Calculated properties

Crystal  Case  Method  Remark  Energy change on adsorption of the intact reactant (negative if bound) [eV]  Reaction energy from separated reactants to product [eV]
Ge(111), with one H on each top Ge atom  etch step (*Ge)2GeF2 + HCl(g) → (*Ge)GeClF2 + *GeH (HCl breaking the Ge-Ge back bond; once the site has reacted with 1 HF), 1.25 nm² cell  rev-vdW-DF2//r2SCAN+rVV10  not checked against measurements  -0.30  -0.11